Computed values

ordered Ga0.125Al0.875N (Cm), K interstitial defect, alloy with an ordered atomic arrangement
functional: HSE06
remark: this charge state isn't settled
shortest K–N separation, defect charge +1: 2.13 Å
shortest K–N separation, defect charge -1: 2.15 Å